Computed values

hexagonal GeSi (P-6m2), neutral Ge-site vacancy (site 2 of 3), in the germanium-rich limit, using a cell of 36 atoms by r2SCAN → formation energy 3.74 eV
monoclinic Hg<sub>2</sub>S<sub>4</sub>SeZn<sub>3</sub> (Cm), (010) face, thickness t = 3.9 Å by HSE06 → mean distance to the nearest neighbour 2.319 Å, distance between the film's outermost nuclei 2.648 Å, shortest distance between two atoms 2.256 Å
La2Pt2SbP (P3m1), (11-20) surface, 8.8 Å film by HSE06 → theoretical band gap 0.43 eV
monoclinic Au<sub>4</sub>Ta (C2/m), neutral Au-on-Ta antisite defect, 30 atoms/cell by r2SCAN → mean outward shift of the defect site's first shell of neighbours 0.043 Å, largest shift of a host atom 0.097 Å
H4 K1 Rb3 (Pm-3m) by DD-r²SCANH → theoretical widest gap near the Fermi level 5.331 eV, theoretical gap between filled and empty levels 5.331 eV
orthorhombic FeLiN (Pmn2<sub>1</sub>) by MACE-MPA-0 (machine-learned potential) (remark: without LO-TO splitting) → highest zone-center phonon 468 cm⁻¹
MgCd5S2Te4 (Cm), neutral Mg interstitial, 24-atom cell by r²SCAN0 → theoretical widest gap near the Fermi level 1.954 eV, theoretical gap between filled and empty levels 1.954 eV
Ta2RuNi5 (Cmmm) by SevenNet-l3i5 (machine-learned potential) → formation energy -0.34 eV per atom
Cd6SSeTe4 (P3m1, No. 156), neutral V(Cd) (site 6 of 6), simulation box of 36 atoms by r2SCAN (remark: doubtful: the moment doesn't fit the electron count, so bands are partly filled on this k-mesh) → theoretical widest gap near the Fermi level 1.139 eV, theoretical gap between filled and empty levels 0.000 eV
Ca5MnSe6 (C2/m), neutral Se interstitial, 36-atom cell by r2SCAN → largest shift of a host atom 1.625 Å
tetragonal AlBaFSi (P4/nmm), (100) face, thickness t = 4.2 Å by GW (G0W0 from r²SCAN) → theoretical smallest direct gap 2.108 eV
Co2Cu5 (Immm) by PBEsol (remark: without LO-TO splitting) → highest zone-center phonon 269 cm⁻¹
tetragonal Ag<sub>2</sub>Cu<sub>5</sub> (I4/mmm) by PBEsol → formation energy 0.05 eV per atom
orthorhombic AuCu<sub>5</sub>Pt<sub>6</sub> (Immm), neutral Pt-on-Cu antisite defect (site 2 of 3), 36 atoms/cell by r2SCAN → density of states within about 0.4 eV of the Fermi level 0.923 states/eV per atom
orthorhombic Au<sub>3</sub>CuNi<sub>5</sub> (Imm2) by PBEsol → mean distance from Au to its 12 nearest neighbours 2.668 Å
rhombohedral AlNaO<sub>6</sub>Sn<sub>2</sub> (R3) by HSE06 → volume 11.2 Å³ per atom
Hf2Si (I4/mcm), Pt substituting for Hf, 1 in 16 by HSE06 → density of states within about 0.4 eV of the Fermi level 0.415 states/eV per atom
rhombohedral Ni<sub>5</sub>PdSe<sub>2</sub>Te<sub>6</sub> (R3m) by MACE-MPA-0 (machine-learned potential) → formation energy -0.27 eV per atom
monoclinic CoGeZr<sub>2</sub> (P2<sub>1</sub>/m), (001) face, thickness t = 13.7 Å by HISS → density of states within about 0.2 eV of the Fermi level 0.534 states/eV per atom
hexagonal Hf<sub>5</sub>Si<sub>3</sub> (P6<sub>3</sub>/mcm), substitutional Zn on the Si site, substitution level 1/12 by PBEsol → density of states within about 0.4 eV of the Fermi level 0.488 states/eV per atom
Sn3Bi6SbAs2 (C2/m) by r2SCAN → density 8.678 g/cm³, mean distance to the nearest neighbour 3.059 Å, lattice constant a 7.692 Å, lattice constant b 13.14 Å, lattice constant c 7.539 Å, β of the conventional cell 109.1 °
rhombohedral Co<sub>4</sub>Fe (R-3m), (0001) face, thickness t = 12.0 Å by BEEF-vdW → density of states within about 0.2 eV of the Fermi level 1.011 states/eV per atom, spin polarisation near the Fermi level -74.30 %, largest spin moment on one atom 2.650 μB
CeCu2Si2 (I4/mmm, No. 139), (100) surface plane, d_slab = 6.0 Å by PBEsol → theoretical band gap 0.00 eV; vs experiment: bulk CeCu2Si2 (I4/mmm): band gap 0 eV (a metal, no gap)
tetragonal AlMn<sub>3</sub>V<sub>2</sub> (P4/mmm), (110) face, thickness t = 8.1 Å by PBEsol (remark: doubtful) → magnetic moment 0.48 μB per atom
Pd2CuAs (Fm-3m) by PBEsol+DMFT → largest lasting moment of a d shell in the paramagnet 0.018 μB, largest instantaneous moment of a d shell 0.707 μB
monoclinic Au<sub>2</sub>Ga<sub>2</sub>MgSr (C2/m) by PBEsol → density of states within about 0.4 eV of the Fermi level 0.361 states/eV per atom
tetragonal NbO<sub>5</sub>Ta (P4/nmm) by r2SCAN → median energy of the optical transitions 7.092 eV
cubic AlCo<sub>2</sub>Mo (Fm-3m), neutral Al-on-Co antisite defect, vs. pure elements, 32 atoms/cell by BEEF-vdW (remark: doubtful) → formation energy 0.66 eV
orthorhombic Ag<sub>5</sub>CuTi<sub>4</sub> (Amm2) by HSE06 → magnetic moment 0.47 μB per atom
LiCu3MnSe4 (P-43m), Bi substituting for Mn, 1 in 4 by MACE-MPA-0 (machine-learned potential) → substitution energy 2.57 eV
orthorhombic NTi<sub>2</sub>Zr (Cmmm) by TM → density of states within about 0.4 eV of the Fermi level 0.594 states/eV per atom
orthorhombic CsCu<sub>2</sub>Np<sub>2</sub>RbS<sub>6</sub> (Amm2) by TM → largest spin moment on one atom 3.141 μB